DFT results

PBEsol on HSE06 geometries run on α-quartz GeO2 [P3121], Al on Ge's site next to a vacancy of O, charge 0, spin 1/2, about C1 symmetry, nucleus: O with 2 Ge at 1.74 to 1.78 Å, 1.78 Å from the atom with the most spin (remark: the sign means little, as η is near 1) finished: quadrupole coupling eQVzz/h of ¹⁷O = -6.40 MHz